{"formula": "Ga4NSb3", "sg": "Pmm2", "xc": "DFT-HSE06", "calculated band gap [eV]": 0.00}
{"formula": "RuAlCl6 (ruthenium aluminum chloride)", "sg": "R-3m", "case": "-2% uniaxial strain parallel to [0001]", "xc": "r2SCAN+rVV10", "remark": "not the ground state", "maximum local spin moment [μB]": 0.747, "energy relative to the unstrained structure [meV/atom]": 2.561, "uniaxial tensile stress (negative in compression) [GPa]": -1.345}
{"formula": "Cd5Hg3S8 (cadmium mercury sulfide)", "sg": "P3m1", "xc": "DFT-PBEsol", "remark": "doubtful: the gap is so narrow that the bands may be inverted", "electron effective mass [mₑ]": 0.05}
{"formula": "PbGe (lead germanide)", "sg": "P3m1", "xc": "DFT-r2SCAN", "volume [A^3/atom]": 31.9}
{"formula": "Ba3O2Te", "sg": "P-3m1", "xc": "MACE-MPA-0 (machine-learned potential)", "polycrystalline shear modulus in the Voigt-Reuss-Hill approximation [GPa]": 18.40, "isotropic Young's modulus in the Voigt–Reuss–Hill (VRH) scheme [GPa]": 48.54, "C11 [GPa]": 62.33, "C12 [GPa]": 37.10, "C13 [GPa]": 31.83, "C33 [GPa]": 75.64}
{"formula": "Li2ScO2F", "sg": "P-3m1", "xc": "RPA@r2SCAN", "enthalpy of formation [eV/atom]": -3.18}
{"formula": "GeI6InSb", "sg": "P312", "xc": "DFT-PBEsol", "Debye temperature ΘD from the average sound velocity [K]": 101.7}
{"formula": "KRb3Cl4F4", "sg": "Amm2", "xc": "HSE03", "electron effective mass [mₑ]": 1.59}
{"formula": "Na3As", "sg": "P63/mmc", "xc": "DFT-PBEsol", "C44 [GPa]": 10.76, "Poisson's ratio (Hill)": 0.246, "polycrystalline longitudinal sound velocity [km s⁻¹]": 4.271, "transverse sound velocity vt of the polycrystalline aggregate [km s⁻¹]": 2.478, "Debye temperature ΘD from the average sound velocity [K]": 281.7}
{"formula": "MgYInCu", "sg": "F-43m", "case": "on the lattice of MgYAgCu", "xc": "DFT-PBEsol", "density of states within about 0.2 eV of the Fermi energy [states/eV per atom]": 0.337, "average band velocity magnitude at EF [10⁵ m/s]": 7.580, "unscreened plasma energy averaged over polarisation directions [eV]": 5.320, "directionally averaged resistivity–mean free path product [10⁻¹⁶ Ω m²]": 13.97}
{"formula": "intermetallic TaRu2Cu", "sg": "Fm-3m", "xc": "DFT-PBEsol", "lowest zone-centre optic mode frequency (negative when imaginary) [1/cm]": 155.3}
{"formula": "MgCdCu4O6 (magnesium cadmium copper oxide)", "sg": "Pmm2", "xc": "DFT-PBEsol", "bulk modulus K [GPa]": 91}
{"formula": "intermetallic ZrRuNiGa", "sg": "F-43m", "xc": "DFT-r2SCAN", "calculated density [g/cm^3]": 9.014, "mean nearest-neighbour (NN) spacing [Å]": 2.677, "cell length a [Å]": 6.183, "average Ga-site bond length (8 nearest neighbors) [Å]": 2.677}
{"formula": "MnP-type PW", "xc": "DFT-r2SCAN", "density of states within about 0.2 eV of the Fermi energy [states/eV per atom]": 0.363}
{"formula": "SnNb2GaSb2 (tin niobium gallium antimonide)", "sg": "P-4m2", "xc": "DFT-HSE06", "calculated band gap [eV]": 0.00}
{"formula": "intermetallic CoRh", "sg": "Amm2", "xc": "MACE-MPA-0 (machine-learned potential)", "enthalpy of formation [eV/atom]": 0.05}